Simulation summary

Q: What does r²SCAN give for Ga9Rh2Sr (P6/mmm, No. 191)?
A: The average volume of strontium atoms by Bader partitioning is 20.7 Å3, the average volume of rhodium atoms by Bader partitioning is 18.7 Å3 and the average volume of gallium atoms by Bader partitioning is 18.2 Å3.